Calculated properties

formula & space group & case & method & remark & computed band gap [eV] & measured \\
\hline
YSc$_{2}$InN$_{4}$ & Pmm2, No. 25 & (001) in-plane biaxial strain of +2% & DFT (LDA) & - & 0.64 & - \\
SnSe2 & - & sheet & DFT-HSE06 & - & 1.50 & - \\
NbGaBi & Cc, No. 9 & - & DFT (LDA) & - & 0.00 & - \\
K$_{2}$PbSnO$_{3}$ & C2, No. 5 & (001) in-plane biaxial strain of -1% & HSE06@PBE & doubtful: the step to a band edge, which was taken from another method's bands, may not hold here & 1.89 & - \\
Cd$_{3}$S$_{2}$Se & C2, No. 5 & - & PBE+D4 & - & 0.59 & - \\
ordered Ga$_{0.75}$Al$_{0.25}$As & R3m, No. 160 & - & DFT-HSE06 & - & 1.60 & Ga0.75Al0.25As (alloy, F-43m): band gap 1.81 eV (film, 300 K, direct, reflectivity) \\
GaInAsBi & P3m1, No. 156 & lattice fixed to that of GaInAsSb & RPBE & - & 0.00 & - \\
PtSbSe$_{3}$ & C2/m, No. 12 & - & LDA (VWN) & - & 0.00 & - \\